Simulation summary

We ran PBEsol on a (010)-oriented orthorhombic SnSiO4 surface (Cmmm, No. 65) (12.9 Å film) and found that its ionization potential (IP) is 7.33 eV.
We ran LDA on the (11-20) surface of CdMgTe2 (P3m1) (11.4 Å film) and found that its ionization potential (IP) is 5.75 eV.